Crystal & System & Functional & Remark & Result \\
\hline
O transport along the Σ11 (332)/[1$\bar{1}$0] symmetric tilt grain boundary in face-centred cubic Cu & - & RPBE & the same calculation in r2SCAN missed its lab check & energy of substitutional O relative to the lowest-energy O configuration there 0.27 eV; interstitial O energy relative to the most stable O site there 0.00 eV \\
oxygen grain-boundary diffusion along the CSL Σ5 (310)[001] symmetric tilt boundary in face-centred cubic iridium & - & DFT (r2SCAN) & this method missed its lab check & energy of substitutional O relative to the lowest-energy O configuration there 0.43 eV; interstitial O energy relative to the most stable O site there 0.00 eV \\
O diffusion along the coincidence interface of Cu(001) with TiN(001) & matched at 13:9 surface cells, rotated by 33.7°, TiN strained by 1.5% and 1.5% & DFT-PBEsol & the same calculation in r2SCAN missed its lab check; an idealized interface & energy of substitutional O relative to the lowest-energy O configuration there 0.07 eV; interstitial O energy relative to the most stable O site there 0.00 eV \\
oxygen diffusing through bulk molybdenum & - & DFT-PBEsol & the same calculation in r2SCAN missed its lab check & energy of substitutional O relative to the lowest-energy O configuration there 0.28 eV \\
O diffusion along the coincidence interface of Ru(0001) with O-terminated α-quartz SiO2(0001) & matched at 13:4 surface cells, rotated by 13.9°, SiO2 strained by -0.9% and -0.9% & DFT (r2SCAN) & this method missed its lab check; an idealized interface & energy of substitutional O relative to the lowest-energy O configuration there 1.21 eV \\
O diffusion along the coincidence interface of Mo(110) with two sheets of graphene & matched at 16:22 surface cells, rotated by 6.2°, graphene strained by -0.1% and -2.6% & rev-vdW-DF2 & the same calculation in r2SCAN missed its lab check; an idealized interface & energy of substitutional O relative to the lowest-energy O configuration there 0.75 eV; interstitial O energy relative to the most stable O site there 0.00 eV \\